DFT results

amorphous InGaZnO4 (cooled at 3 K/ps), Ga atom (bonded to 4 O; 2.90 Å from the defect) at interstitial H (charge -1; as a hydroxyl; nearest metals Ga at 2.4 Å, In at 2.6 Å, Ga at 2.7 Å, Ga at 2.9 Å and Zn at 3.1 Å) by r²SCAN (remark: not checked against measurements; a learned potential made the glass; metals trap two of the electrons, and in HSE06 such forms are almost never as stable as charge +1; without the cell's charged background, about 0.2 eV higher per unit of positive charge; with the core hole its sign may differ) -> initial-state Ga 1s binding energy relative to the average for gallium in the defect-free film -0.08 eV, initial-state gallium 1s core-electron binding energy minus that of the same atom without the defect -0.05 eV
the gas-phase ion-pair formation e⁻ + TaOI → TaI⁺ + O⁻ + e⁻ by CCSD(T)//ωB97X-D3(BJ) (remark: not checked against measurements; a ground state's spin is unsure) -> thermochemical reaction threshold ΔE(0 K) 13.89 eV
a-In–Ga–Zn–O with cation ratio In:Ga:Zn = 3:2:1, O atom (bonded to 1 In and 2 Ga; 2.70 Å from the defect) at an O vacancy (charge +2; the missing O was bonded to 2 In and 1 Ga; nearest metals In at 2.2 Å, Ga at 2.3 Å, In at 2.6 Å, In at 3.0 Å and Ga at 3.4 Å) by r²SCAN (remark: not checked against measurements; a learned potential made the glass; without the cell's charged background, about 0.2 eV higher per unit of positive charge; with the core hole its sign may differ) -> initial-state O 1s binding energy relative to the average for oxygen in the defect-free film 0.39 eV, initial-state oxygen 1s core-electron binding energy minus that of the same atom without the defect 0.25 eV
cleavage of the Sn–O bond by the oxygen atom of NH₂OH in a Sn(OH)₃-OSn(OH)₃ cluster representing SnO₂ in water, 3 extra explicit H2O, [etchant] = 1 M, incoming ligand coordinates to the metal first by ωB97M-V/SMD//B3LYP-D4 (remark: this method missed its lab check; includes the metal's uptake of water; the metal may hold too few waters; forms with a further bridge, which can be much lower, were left out) -> electronic energy of the reactant complex relative to the isolated reactants -163.8 kJ mol⁻¹, electronic energy ΔE of the first TS (formation of the tin-oxygen bond) with the isolated reactants as zero -136.2 kJ mol⁻¹, electronic energy ΔE of intermediate 1 (bond unbroken, new ligand other than H₂O on the metal centre) with respect to the free reactants -145.2 kJ mol⁻¹, second-step (2 H transfers) transition-state electronic energy relative to the reactants at infinite separation -136.4 kJ mol⁻¹, relative electronic energy of intermediate 2 with the bond uncleaved and a new ligand other than water at the metal center (separated reactants = 0) -179.8 kJ mol⁻¹, electronic energy of the third transition state (2 hydrogen transfers) with respect to the isolated reactants -119.7 kJ mol⁻¹
polar orthorhombic (Pca21) ZrO2 with Sr on 3.12% of the cation sites and compensating vacancies on 1.56% of the O sites, (111) film at -2% biaxial strain, one quasi-random Zr31SrO63 cell by r2SCAN+rVV10 (remark: not checked against measurements) -> mean strain-clamped static permittivity, electronic plus ionic 24.2, ε⊥ (static, normal to the film plane, fixed strain) 25.8, tr(ε∞)/3 5.01, ε11^S (static, a = long axis) 20.5, static relative permittivity εr along the b axis at constant strain 24.5, static k value along the polar c axis at fixed strain 27.6
transfer of OH from adsorbed Ru(OH) to the Ru(0001) surface, leaving a Ru adatom by r2SCAN+rVV10//rev-vdW-DF2 (remark: this method puts whole depositions too far uphill) -> reaction energy with each species adsorbed separately 0.28 eV
an O vacancy near the interface of amorphous HfO2 on amorphous InGaZnO4, 6.5 Å into the amorphous InGaZnO4 from interface 2, at a site bonded to 1 Ga + 1 In + 1 Zn by HSE06 (remark: one site in one model; a metastable level; this method missed its lab check) -> trap energy ET − EV for the +1/0 transition, with respect to the a-InGaZnO₄ valence band 1.62 eV, thermodynamic transition level (+1/0), energy below the conduction band minimum of amorphous InGaZnO₄ 1.01 eV, trap energy ET − EV for the +1/0 transition, with respect to the a-HfO₂ valence band 1.06 eV, thermodynamic transition level (+1/0), energy below the conduction band minimum of amorphous HfO₂ 4.50 eV
loss of one Br atom from adsorbed SiBr₂Cl₂ to the surface, forming SiBrCl₂* and Br*, on Si-terminated MoSi₂(112) in the tetragonal phase by rev-vdW-DF2 (remark: this method missed its lab check) -> energy barrier for the surface reaction from the adsorbed initial state 0.41 eV, apparent activation barrier, referenced to the gas-phase reactant -0.08 eV
SiO₂(101) (α-cristobalite, single SiOH: 4.9 nm⁻²), Cl atom (in Cl5Si2; bonded to Si; one of 5 alike) of the adsorbed product of the step O-H* + Si2Cl6 → O-Si(SiCl3)Cl2* + HCl (SiCl3 = trichlorosilyl), at a coverage of 0.61/nm² by r2SCAN on r2SCAN+rVV10 geometries (remark: the product may have lower forms) -> ground-state q_Bader(Cl) -0.74 e, net Bader charge of the core-ionized chlorine atom, core-hole charge included 0.02 e, Bader electron gain ΔN of the adsorbate in response to core ionization (overestimates the transferred charge) 0.09, initial-state Cl 2p3/2 CLS range over like atoms (max − min) 0.31 eV
free-standing (0001) film of 4 cation layers cut from layered hexagonal (P63/mmc) GaN, clean slab, indexed to a 3.3 × 3.3 × 4.7 Å bulk cell by HSE06 on r2SCAN+rVV10 geometries (remark: not checked against measurements) -> surface energy (mean of both faces) 0.32 J m-2, excess energy over wurtzite bulk (P63mc) 587.3 meV per cation, energy of the crystal that it was cut from relative to the bulk wurtzite (P63mc) phase 493.2 meV per cation, magnitude of the vacuum-level offset between the two faces 0.03 eV
HfZrO₄ [#65], Sc atom occupying a Hf lattice site (Sc(Hf)) by HSE06 -> dNN(Sc–O) at q = +1 1.98 angstrom, Sc displacement from the ideal lattice site, charge state +1 0.30 angstrom, dNN(Sc–O) at q = -1 2.11 angstrom, Sc displacement from the ideal lattice site, charge state -1 0.00 angstrom
wurtzite-type GaN with magnesium substituted on 25% and germanium on 25% of the cation sites, zero external stress, random alloy modelled by one Ga₂₄Mg₁₂Ge₁₂N₄₈ SQS by LDA (remark: the same calculation in r2SCAN+rVV10 missed its lab check) -> high-frequency dielectric constant perpendicular to the c axis 5.56, electronic contribution-only relative permittivity ε∞,33, 3 ∥ c 5.75
O-covered Mo(110) (0.50 ML, threefold sites, 2×1), surface Mo atom (bonded to 2 O and 10 Mo, and to O of the adsorbate; 1.1 Å below the adsorbate-free surface's top heavy atom) beside the adsorbed product of the step MeOH → OMe* + H* (MeOH dissociates at a bond to H), at a coverage of 0.89/nm² by RPBE ΔSCF on r2SCAN+rVV10 geometries (remark: the product may have lower forms) -> EB(Mo 3d5/2) (EF = 0, calibrated to one experimental line) 228.36 eV, Mo 3d5/2 BE shift from the substrate signal 0.46 eV
the aqueous cleavage of the In-N bond of In(OH)2(H2O)-NHIn(OH)2(H2O) (a cluster model of InN) by OH⁻, 3 further explicit waters, etchant at 1 mol/L, hydrolysis by LC-ωPBE-D3(BJ)/SMD//B3LYP-D4 (remark: this method missed its lab check; the metal has fewer neighbors than in many solids, so may react far more easily than its film; the metal may hold too few waters; ωB97M-V's barriers on metals are below measured ones; forms with a further bridge, which can be much lower, were left out) -> ΔG‡ at 25 °C (maximum rise in G from the reactants or any prior minimum) 56.2 kJ mol⁻¹, common logarithm of the transition-state theory (TST) rate per bond per second in 1 molar etchant at 25 °C 3.0
polar orthorhombic (Pca21) ZrO₂, (101) film, εxx = εyy = 0% by LDA (remark: not checked against measurements) -> theoretical E_gap 3.90 eV
a-In–Ga–Zn–O with cation ratio In:Ga:Zn = 1:3:6, O atom (bonded to 3 Zn; 2.84 Å from the defect) at an O vacancy holding two H (charge +2; as one H on metal and a hydroxyl; the missing O was bonded to 1 Ga and 3 Zn; nearest metals Ga at 1.8 Å, Zn at 2.1 Å, Zn at 2.3 Å, Zn at 2.8 Å and Zn at 3.3 Å) by r²SCAN (remark: such values missed their lab check; a learned potential made the glass; the structure isn't a minimum in HSE06) -> ¹⁷O quadrupolar coupling constant C_Q 4.01 MHz, quadrupolar asymmetry parameter ηQ 0.44